{"compound": "intermetallic RuAgZn₂", "space_group": "No. 123", "system": "lattice parameters set to RuCuZn₂ values", "method": "DFT-PBEsol", "remark": "without LO-TO splitting", "highest zone-center phonon [cm⁻¹]": 290}